r2SCAN predicts that Si substituting for Co at the coincidence interface of B20 CoSi(001) with Ru(0001) (substituting on the most compressed Co site, one antisite atom per 0.96 nm², matched at 5:15 surface cells, rotated by 11.6°, Ru strained by 2.5% and -1.4%) (remark: not checked against measurements; an idealized interface, with no sites tried inside the Ru; the host has moments that may be an artifact; the interface was relaxed in a higher electronic state) has a solute binding energy relative to a substitutional site in bulk CoSi, negative if bound of -0.79 eV.